Calculated properties

Calculations on the cleavage of the Si–O bond by H3PO4 in water for the SiF3-OGe(OH)3 cluster model of oxidized SiGe (with 3 extra explicit water molecules and 1 M etchant, via an associative route) with ωB97M-V/SMD//B3LYP-D4 (remark: this method missed its lab check; in ωB97M-V/SMD it lies below a neighboring minimum, so is no barrier from that side) yield a Gibbs energy of the first transition state relative to the separated reactants (Si-O forms, 25 °C) of 13.5 kJ/mol and a Gibbs energy of the fourth transition state relative to the separated reactants (H transfer, 25 °C) of 26.0 kJ/mol.

With PBE0-D3(BJ)/SMD//B3LYP-D4, we obtain for the aqueous cleavage of the Si-Si bond of SiH(OSiH3)(SiH3)-SiH3 (a cluster model of silicon's native oxide) by F⁻ (with 3 extra explicit water molecules and 1 M etchant, via an associative route) (remark: this method missed its lab check; no saddle was found, so a constrained structure stands in for it) a Gibbs energy of the first transition state relative to the separated reactants (Si-F forms, 25 °C) of 50.1 kJ/mol, a Gibbs energy of the second transition state relative to the separated reactants (Si-Si breaks, 25 °C) of 71.8 kJ/mol and a Gibbs energy of the third transition state relative to the separated reactants (Si-O forms, 25 °C) of 75.8 kJ/mol.

With r²SCAN-D4/SMD//B3LYP-D4, we obtain for the Ge-O bond-breaking step for Ge (cluster model GeH(GeH3)2-OH) reacting with H3PO4 in water (with 3 extra explicit water molecules and 1 M etchant, via an associative route) (remark: this method missed its lab check; no saddle was found, so a constrained structure stands in for it) a Gibbs energy of the first transition state relative to the separated reactants (Ge-O forms, 25 °C) of 49.4 kJ/mol and a Gibbs energy of the second transition state relative to the separated reactants (Ge-O breaks, 25 °C) of 20.0 kJ/mol.

Calculations on water attack on Si(GeH3)3–H (molecular model of SiGe) with Si–H bond scission in the aqueous phase (model with 3 extra explicit waters, reacting associatively in pure water) with LC-ωPBE-D3(BJ)/SMD//B3LYP-D4 (remark: this method missed its lab check; in ωB97M-V/SMD it lies below a neighboring minimum, so is no barrier from that side) yield a Gibbs energy of the first transition state relative to the separated reactants (Si-O forms and 2 H transfers, 25 °C) of 121.7 kJ/mol.

Calculations on the aqueous cleavage of the Si-H bond of SiHF2-H by HF2⁻ (3 further explicit waters, etchant at 1 mol/L, associative path) with r²SCAN-D4/SMD//B3LYP-D4 (remark: this method missed its lab check; no saddle was found, so a constrained structure stands in for it; in ωB97M-V/SMD it lies below a neighboring minimum, so is no barrier from that side) yield a Gibbs energy of the first transition state relative to the separated reactants (Si-F forms, 25 °C) of 23.4 kJ/mol.

Calculations on Si-H bond oxidation by aqueous HO2⁻ (SiGe cluster model SiH(GeH3)F-H) (explicit solvation by 3 extra waters, 1 molar etchant, oxidation in more than one elementary step) with ωB97M-V/SMD//B3LYP-D4 (remark: this method missed its lab check; no saddle was found, so a constrained structure stands in for it; in ωB97M-V/SMD it lies below a neighboring minimum, so is no barrier from that side) yield a Gibbs energy of the first transition state relative to the separated reactants (Si-O forms, 25 °C) of 21.0 kJ/mol.

With ωB97M-V/SMD//B3LYP-D4, we obtain for Si–O bond scission in Si(OH)2F-OSiH3, a molecular model of SiO2, via acidic hydrolysis with H3O⁺ in water (1 further explicit water, etchant at 1 mol/L, associative path) (remark: this method missed its lab check; in ωB97M-V/SMD it lies below a neighboring minimum, so is no barrier from that side; with so few waters the separated reactants lie too high, so the etchant seems too reactive) a Gibbs energy of the first transition state relative to the separated reactants (Si-O forms and H transfer, 25 °C) of 72.9 kJ/mol.

Calculations on the reaction in which H3PO4 cleaves the B–O bond of the borosilicate glass model fragment BF2-OSi(OH)3 in an aqueous medium (with 3 extra explicit water molecules and 1 M etchant, via an associative route) with ωB97M-V/SMD//B3LYP-D4 (remark: this method missed its lab check; no saddle was found, so a constrained structure stands in for it) yield a Gibbs energy of the first transition state relative to the separated reactants (B-O forms and H transfer, 25 °C) of 16.1 kJ/mol and a Gibbs energy of the third transition state relative to the separated reactants (B-O breaks, 25 °C) of 42.0 kJ/mol.

Calculations on Si–Ge bond oxidation by peracetic acid in water (SiH(GeH3)F–GeH3 cluster model of SiGe) (explicit solvation by 3 extra waters, 1 molar etchant, oxidation in more than one elementary step) with ωB97M-V/C-PCM//B3LYP-D4 (remark: this method missed its lab check; in ωB97M-V/SMD it lies below a neighboring minimum, so is no barrier from that side) yield a Gibbs energy of the first transition state relative to the separated reactants (Si-O forms and H transfer, 25 °C) of 45.8 kJ/mol.

With ωB97M-V/C-PCM//B3LYP-D4, we obtain for the aqueous cleavage of the Ge-O bond of GeH(GeH3)2-OH (a cluster model of germanium) by F⁻ (with 3 extra explicit water molecules and 1 M etchant, via an associative route) (remark: this method missed its lab check; no saddle was found, so a constrained structure stands in for it) a Gibbs energy of the first transition state relative to the separated reactants (Ge-F forms, 25 °C) of 59.2 kJ/mol and a Gibbs energy of the third transition state relative to the separated reactants (Ge-O breaks, 25 °C) of 93.1 kJ/mol.

With r²SCAN-D4/SMD//B3LYP-D4, we obtain for Si–N bond cleavage in the silicon nitride cluster model Si(NH2)2F-NHSiH3 by HF with acetic acid in aqueous solution (associative reaction path, 1 M etchant as a preformed complex, 3 added explicit waters) (remark: this method missed its lab check; in ωB97M-V/SMD it lies below a neighboring minimum, so is no barrier from that side) a Gibbs energy of the first transition state relative to the separated reactants (Si-F forms, 25 °C) of 3.6 kJ/mol, a Gibbs energy of the second transition state relative to the separated reactants (H transfer, 25 °C) of -62.5 kJ/mol and a Gibbs energy of the fourth transition state relative to the separated reactants (H transfer, 25 °C) of -94.5 kJ/mol.

Calculations on the aqueous cleavage of the Si-O bond of SiH3-OSiH3 (a cluster model of hydrogen silsesquioxane) by HF (3 further explicit waters, etchant at 1 mol/L, associative path) with r²SCAN-D4/SMD//B3LYP-D4 (remark: this method missed its lab check; in ωB97M-V/SMD it lies below a neighboring minimum, so is no barrier from that side) yield a Gibbs energy of the first transition state relative to the separated reactants (Si-F forms and 2 H transfers, 25 °C) of 41.8 kJ/mol and a Gibbs energy of the second transition state relative to the separated reactants (2 H transfers, 25 °C) of 39.0 kJ/mol.

Calculations on the cleavage of the Si-Cl bond in SiH3-Cl by aqueous F⁻ (with 3 extra explicit water molecules and 1 M etchant, via an associative route) with LC-ωPBE-D3(BJ)/SMD//B3LYP-D4 (remark: this method missed its lab check; no saddle was found, so a constrained structure stands in for it; in ωB97M-V/SMD it lies below a neighboring minimum, so is no barrier from that side) yield a Gibbs energy of the first transition state relative to the separated reactants (Si-F forms, 25 °C) of 28.8 kJ/mol.

With ωB97M-V/C-PCM//B3LYP-D4, we obtain for the aqueous-phase H2O2 oxidation of the Si(SiH3)(OH)F-SiH3 cluster model of Si at its Si-Si bond (explicit solvation by 3 extra waters, 1 molar etchant, oxidation in more than one elementary step) (remark: this method missed its lab check; in ωB97M-V/SMD it lies below a neighboring minimum, so is no barrier from that side) a Gibbs energy of the first transition state relative to the separated reactants (Si-O forms and H transfer, 25 °C) of 38.5 kJ/mol.

With ωB97M-V/C-PCM//B3LYP-D4, we obtain for the wet-etch step in which aqueous OH⁻ breaks the Ge-O bond of the GeO2 cluster model Ge(OH)F2-OGe(OH)3 (with 3 extra explicit water molecules and 1 M etchant, via an associative route) (remark: this method missed its lab check; in ωB97M-V/SMD it lies below a neighboring minimum, so is no barrier from that side) a Gibbs energy of the first transition state relative to the separated reactants (Ge-O forms, 25 °C) of -38.3 kJ/mol, a Gibbs energy of the second transition state relative to the separated reactants (H transfer, 25 °C) of -29.2 kJ/mol and a Gibbs energy of the third transition state relative to the separated reactants (2 H transfers, 25 °C) of -43.3 kJ/mol.

With ωB97M-V/C-PCM//B3LYP-D4, we obtain for the aqueous-phase Si–O bond-breaking reaction between H3PO4 and SiF3-OH (with 3 extra explicit water molecules and 1 M etchant, via an associative route) (remark: this method missed its lab check; the vibrations don't confirm a saddle) a Gibbs energy of the first transition state relative to the separated reactants (Si-O forms, 25 °C) of 23.4 kJ/mol.